Computed values

1. B2 Co1 Cr2 in P4/mbm: HISS net magnetic moment 1.1 μB per atom
2. (100)-oriented Au1 Sb2 Sn4 surface in C2/m, t_film = 11.9 Å: v2-sregTM (remark: doubtful) density of states within about 0.2 eV of the Fermi level 0.430 states/eV per atom
3. stannite Cu2HgSnSe4 in I-42m, Fe substituting for Sn, 1 in 4: HSE06 (remark: doubtful: it includes the strain energy of another functional's geometry) substitution energy 0.7 eV
4. VW5N6 in P-6m2, neutral W vacancy (site 3 of 3), 48-atom cell: optB88-vdW density of states within about 0.4 eV of the Fermi level 0.411 states/eV per atom